Simulation summary

Task: estimate the r²SCAN+rVV10 result for Al<sub>3</sub>TaO<sub>7</sub> (#20).
Answer: calculated band gap 3.43 eV